Simulation summary

When Y2NiCrO6 in P21/c, no. 14 is calculated with r2SCAN+U, the calculated E_gap is 0.75 eV.
When AgMnF3 in I4/mcm, no. 140 is calculated with hybrid DFT (HSE06), the calculated E_gap is 2.44 eV.